{"compound": "SrHfCu4Al2 intermetallic", "space_group": "P-6m2", "method": "DFT-r2SCAN", "closest Cu–Al contact distance [Å]": 2.49, "closest Hf–Cu contact distance [Å]": 2.55, "closest Sr–Cu contact distance [Å]": 3.14}
{"compound": "rubidium neptunium niobium oxide Rb2NpNbO6", "space_group": "Fm-3m", "method": "DFT-HSE06", "computed minimum direct energy gap [eV]": 2.53}
{"compound": "CaCu2Si8O20", "space_group": "P-421c", "method": "r2SCAN shifted to the HSE06 gap", "zero-frequency electronic refractive index": 1.69, "ε_inf": 2.86, "n(589 nm)": 1.74, "long-wavelength refractive-index anisotropy": 0.202, "birefringence at 589 nm": 0.260, "reciprocal dispersive power": 15}
{"compound": "gallium zirconium molybdenum oxide GaZrMoO6", "space_group": "P42nm", "method": "DFT-HSE06", "computed minimum direct energy gap [eV]": 2.31}
{"compound": "Mg3AgAu5 intermetallic", "space_group": "P63/mcm", "method": "DFT-r2SCAN", "volume [A^3/atom]": 17.5}
{"compound": "Ni15Zn4Al intermetallic", "space_group": "P4/mmm", "method": "DFT-r2SCAN", "ρλ along the worst axis [×10⁻¹⁶ Ω m²]": 12.6, "transport spin polarisation [%]": 22}
{"compound": "yttrium platinum copper silicide YPtCuSi2", "space_group": "I-4m2", "method": "DFT-r2SCAN", "ε2 at 0.5 eV excluding the intraband (Drude) term": 26, "ε2 at 0.75 eV excluding the intraband (Drude) term": 27, "ε2 at 1 eV excluding the intraband (Drude) term": 33, "ε2 at 1.25 eV excluding the intraband (Drude) term": 21, "ε2 at 1.5 eV excluding the intraband (Drude) term": 13, "ε2 at 2 eV excluding the intraband (Drude) term": 13}
{"compound": "potassium strontium bromide KSr3Br7", "space_group": "Cmcm", "method": "DFT-r2SCAN", "band gap Eg neglecting spin-orbit coupling (r2SCAN) [eV]": 4.43}